* Cu_6 cluster on TiN(111) with F at 100% of the next-layer N sites, most stable cluster geometry obtained, surface reaction not included: RPBE (remark: the same calculation in r2SCAN+rVV10 missed its lab check; the intact adatom is only metastable; an idealized termination) energy gain per atom on clustering of isolated adatoms (positive if clustering is favorable) 1.70 eV
* 6-atom manganese cluster supported on bare β-Si3N4(0001), most stable cluster geometry obtained, surface reaction not included: r2SCAN+rVV10 (remark: this method missed its lab check; the program warned about an electronic state; the surface is metastable, as it has a lower form; the flat form isn't level) energy gain per atom on clustering of isolated adatoms (positive if clustering is favorable) -0.75 eV, mean adsorption energy per atom relative to free atoms (positive = exothermic) 3.74 eV, splitting energy into 4-atom + 2-atom adsorbed clusters -0.98 eV, splitting energy into 3-atom + 3-atom adsorbed clusters -1.91 eV
* adsorbed indium cluster of 5 atoms on single-layer MoSe2, most stable cluster geometry obtained, surface reaction not included: r2SCAN+rVV10 (remark: this method missed its lab check; a larger cell may hold a lower, longer shape; the program warned about an electronic state) energy gain per atom on clustering of isolated adatoms (positive if clustering is favorable) 0.56 eV, single-atom removal energy, referenced to an isolated adatom on the surface 0.64 eV, mean adsorption energy per atom relative to free atoms (positive = exothermic) 1.78 eV, splitting energy into 3-atom + 2-atom adsorbed clusters 1.56 eV
* a 3-atom Fe cluster on α-cristobalite SiO2(101) with 4.9 single silanols per nm², lowest form found, unreacted with the surface: r2SCAN+rVV10 (remark: this method missed its lab check; rests on an intact structure that is metastable against reacting with the surface) energy gain per atom on clustering of isolated adatoms (positive if clustering is favorable) 1.07 eV, energy per atom above the bulk-metal reference 3.00 eV, mean adsorption energy per atom relative to free atoms (positive = exothermic) 1.89 eV
* Sn2 cluster on H-terminated Si(111) (one H per top Si atom), most stable cluster geometry obtained, surface reaction not included: r2SCAN+rVV10 (remark: this method missed its lab check; the intact adatom is only metastable; rests on an intact structure that is metastable against reacting with the surface) energy gain per atom on clustering of isolated adatoms (positive if clustering is favorable) 0.78 eV, single-atom removal energy, referenced to an isolated adatom on the surface 1.57 eV
* cluster of 3 tin atoms on the bare (001) face of C54 TiSi2, most stable cluster geometry obtained, surface reaction not included: PBEsol (remark: the same calculation in r2SCAN+rVV10 missed its lab check; rests on an intact structure that is metastable against reacting with the surface; the thin slab distorts; the surface is metastable, as it has a lower form) energy gain per atom on clustering of isolated adatoms (positive if clustering is favorable) -0.08 eV, single-atom removal energy, referenced to an isolated adatom on the surface -0.21 eV
* Zn_6 cluster on a 1T-HfS2 monolayer, most stable cluster geometry obtained, surface reaction not included: rev-vdW-DF2 (remark: the same calculation in r2SCAN+rVV10 missed its lab check; a larger cell may hold a lower, longer shape) energy gain per atom on clustering of isolated adatoms (positive if clustering is favorable) 0.38 eV, single-atom removal energy, referenced to an isolated adatom on the surface 0.59 eV, energy per atom above the bulk-metal reference 0.56 eV, mean adsorption energy per atom relative to free atoms (positive = exothermic) 0.54 eV, splitting energy into 4-atom + 2-atom adsorbed clusters 0.89 eV, splitting energy into 3-atom + 3-atom adsorbed clusters 0.68 eV
* a 3-atom Zn cluster on graphene, lowest form found, unreacted with the surface: PBEsol (remark: the same calculation in r2SCAN+rVV10 missed its lab check) energy gain per atom on clustering of isolated adatoms (positive if clustering is favorable) 0.19 eV, single-atom removal energy, referenced to an isolated adatom on the surface 0.44 eV, energy per atom above the bulk-metal reference 1.34 eV, mean adsorption energy per atom relative to free atoms (positive = exothermic) 0.24 eV